First-principles data

When the zirconium mononitride (10-10) surface (No. 194) (5.5 Å thick) is calculated with DFT (PBEsol) (remark: doubtful), the electronic density of states near the Fermi level (within about 0.2 eV) is 0.422 states/eV per atom.